Simulation summary

Calculations on an O atom (bonded to 1 Ga and 2 Zn; to 1 Ga and 3 Zn without the defect; 3.96 Å from the defect) at an O vacancy holding one H (charge +1; as H on metal; the missing O was bonded to 1 In, 1 Ga and 2 Zn; nearest metals Ga at 1.9 Å, Zn at 2.3 Å, Zn at 2.4 Å, In at 2.5 Å and Zn at 3.2 Å) in amorphous InGaZnO4 (a-InGaZnO4) with r2SCAN (remark: not checked against measurements; a learned potential made the glass; without the cell's charged background, about 0.2 eV higher per unit of positive charge; with the core hole its sign may differ) yield an initial-state O 1s binding-energy shift (relative to its element's mean in the defect-free film) of -0.08 eV and an initial-state O 1s binding-energy shift (relative to the same atom without the defect) of -0.54 eV.
With a collision-limit estimate on ωB97M(2)//PBE0-D3(BJ), we obtain for the gas-phase reaction CoCp(CO)(py) → CoCp(py) + CO (py: pyridine) (remark: not checked against measurements; a ground state's spin is unsure) a log10 of an upper bound on the high-pressure rate constant in s⁻¹ (200 °C) of 3.7, a log10 of an upper bound on the high-pressure rate constant in s⁻¹ (300 °C) of 6.0 and a log10 of an upper bound on the high-pressure rate constant in s⁻¹ (400 °C) of 7.7.
With PBE0-D3(BJ)//ωB97X-D3(BJ), we obtain for NH2⁻ formation from gaseous TaO(NH2)2 by electron-induced ion-pair dissociation, leaving TaO(NH2)⁺ (remark: not checked against measurements) a thermochemical threshold energy at 0 K of 11.19 eV.
With optB88-vdW//rev-vdW-DF2, we obtain for the surface reaction C2H2(ads) → 2 CH(ads) on Rh(111) with CO preadsorbed at a coverage of 6.0 nm⁻² (slab cell with a surface area of 1.01 nm²) (remark: not checked against measurements) a reaction energy (each species adsorbed separately) of -0.31 eV.
With r²SCAN+rVV10, we obtain for wurtzite AlN with La on 8.33% of the cation sites ((0001) film at 0% biaxial strain, one quasi-random Al44La4N48 cell) (remark: this method missed its lab check) an optical permittivity perpendicular to c of 4.67 and an optical permittivity along c of 4.82.
With CCSD(T)//ωB97X-D3(BJ), we obtain for the gas-phase ion-pair formation e⁻ + AlH2(iBu) → AlH(iBu)⁺ + H⁻ + e⁻ (remark: not checked against measurements) a thermochemical threshold energy at 0 K of 9.05 eV.
Calculations on the pre-reaction complex for the gas-phase abstraction reaction Ga(CH3)3 + H → Ga(CH2)(CH3)2 + H2 (spin-1/2 state) with ωB97X-D3(BJ) yield an entropy at 298 K and 1 bar relative to the separated reactants of -76.2 J/(mol K), a Ga-H distance (additional bond between the two reactants) of 1.58 Å, a Ga-H Mayer bond order (additional bond between the two reactants) of 0.94, a total Hirshfeld charge on the first reactant's atoms of 0.16 e and a net spin population on the first reactant's atoms of 0.98.
With harmonic transition-state theory on r²SCAN+rVV10//rev-vdW-DF2, we obtain for the reaction SiCl* → Cl* + Si* on Sc/Si-terminated ScSi(010) (axes c < a < b) (remark: the same calculation in rev-vdW-DF2 missed its lab check on barriers; the program warned about an electronic state) a log10 of the backward rate constant in s⁻¹ (300 °C, per site at unit coverages) of 0.5.
With r2SCAN, we obtain for the N_O defect in a-In-Ga-Zn-O with a cation ratio of In:Ga:Zn = 2:1:1 (O site originally coordinated by two Zn (1.99, 2.02 Å) and two In (2.15, 2.17 Å), Fermi level at the CBM, relative to ½N2 and ½O2) (remark: a learned potential made the glass; not checked against measurements, and a related check on crystals missed; a single hole may be bound too weakly; one site in one model) a formation energy (charge 0) of 4.76 eV.
Calculations on gaseous LaCl3(PH3)⁻ (doublet, anion of: trichloro(phosphine)lanthanum) with ωB97X-D3(BJ) yield a Hirshfeld charge on the La atom of 0.24 e, a least positive Hirshfeld charge on one Cl atom of -0.44 e, a most positive Hirshfeld charge on one Cl atom of -0.41 e, a Hirshfeld charge on the phosphine ligand of 0.02 e, a Hirshfeld spin population on the La atom of 0.81 and a Hirshfeld spin population on each Cl atom of 0.01.
With rev-vdW-DF2, we obtain for the band of the Si-N stretch of NH2 bonded to Si (mixed with the motion of the slab's own bonds; 2 modes per cell) at the reacting site before the step N-H* + HfCl4 → N-HfCl3* + HCl on Si(100)-(2×1), with one NH2 and one H on each dimer, and every NH2 on the same side of the row (1.2 nm² cell) a mean length of the stretching bonds of 1.758 Å.
With ωB97M-V//r²SCAN+rVV10, we obtain for the reaction Si* + F* + Hhfac(g) → Si(hfac)* + HF(g) at a top Si atom (originally bonded to 3 O and 1 F) on amorphous SiO2 with 4.1 F per nm² (1.45 nm² cell) (remark: not checked against measurements; one patch of a glass that a learned potential made) a reaction energy of the ligand's uptake of 0.57 eV.
Calculations on gaseous Mo(iBu)Cl5 with PBE0-D3(BJ) yield a dipole moment of 4.96 D, a HOMO energy of -7.66 eV, a calculated HOMO-LUMO gap of 2.77 eV, a zero-point energy of 337.6 kJ/mol, a standard entropy at 298 K of 505 J/(mol K) and a harmonic wavenumber of the strongest infrared band of 396 cm-1.
Calculations on gaseous AlF2Cl with ωB97M-V//r²SCAN+rVV10 (remark: only r2SCAN+rVV10 has a lab check's verdict) yield a dimerisation energy (per dimer, negative if bound) of -2.08 eV.
Calculations on B_Se in 3R-InSe (3a site, CN = 3 (In), d_avg = 2.65 Å) with DD-RSH-CAM yield a distance from the B atom to its nearest neighbour, In (charge 0) of 2.26 Å, a displacement of the B atom from the lattice site (charge 0) of 1.56 Å, a distance from the B atom to its nearest neighbour, In (charge -1) of 2.23 Å and a displacement of the B atom from the lattice site (charge -1) of 1.43 Å.
With LAK ΔSCF on r²SCAN geometries, we obtain for an In atom (neighbours O at 2.09, 2.12, 2.13, 2.14 and 2.15 Å; nearest metal Zn at 2.96 Å) in amorphous oxide of In and Zn in the atomic ratio 1:3 (pristine structure from quench run 4) (remark: not checked against measurements; a learned potential made the glass) a core-level In 3d binding-energy shift (relative to its element's mean in the defect-free film) of -0.29 eV.